At the PBEsol+DMFT at 600 K with a fixed double counting level, Co2Te3 (P-31c) (double counting: fixed, bands: pbesol, kelvin: 600) shows a magnetic ions' share of the states at the poorer edge of the gap by DMFT, taken as 0 if there is no gap or a wide band sets it of 0.00 %.

At the r2SCAN level, TiMn2Rh (P4/mmm, no. 123) shows a density of 7.54 g/cm³, an energy above competing phases of 35 meV/atom, a cohesive energy of 4.57 eV/atom and a states at Fermi level of 0.55 per eV per atom.